DFT results

Calculations on an In atom (bonded to 5 O; 3.14 Å from the defect) at interstitial H (charge +1; as a hydroxyl; nearest metals In at 2.6 Å, In at 2.6 Å, In at 2.9 Å, Ga at 3.1 Å and In at 3.1 Å) in a-InGaZnO4 at a low density of 5.24 g/cm³ with LAK on r²SCAN geometries (remark: such values missed their lab check, which had only other elements; a learned potential made the glass) yield a C_Q (e²qQ/h) of ¹¹⁵In of 218 MHz.
With DFT-PBEsol, we obtain for the band of the Si-C stretch of CH3 bonded to Si (mixed with the skeletal bend at Si bonded to C, two N and O; one mode per cell) at the reacting site after the step O-H* + SiMe2(NMe2)2 → O-SiMe(NMe2)2* + CH4 on SiO2(101) (α-cristobalite, 4.9 single silanols/nm²) (1.6 nm² per periodic cell) (remark: not checked against measurements; the product may have lower forms; rough, from few k-points) an IR intensity per cell summed over both in-plane directions of 170 km/mol.